{"compound": "rutile SnO2", "space_group": "P4_2/mnm", "system": "Ir substituting for Sn, charge +1, spin 1, about D2h symmetry, nucleus: Sn with 6 O at 2.05 to 2.09 Å, 3.21 Å from the atom with the most spin, mean of 2 alike", "method": "HSE06", "remark": "the isotropic part lacks core polarization", "a_iso(¹¹⁹Sn) [MHz]": 61.5, "A_dip(¹¹⁹Sn) (A∥ = A_iso + 2A_dip) [MHz]": 0.73}